Computed values

When a (11-20) slab of Mg2SSe (P3m1) (12.5 Å film) is calculated with r2SCAN+D3(BJ), the CBM depth below vacuum is 3.03 eV. We ran HSE06 on a (110) slab of zinc-blende HgSe (6.7 Å film) and found that its CBM depth below vacuum is 4.49 eV.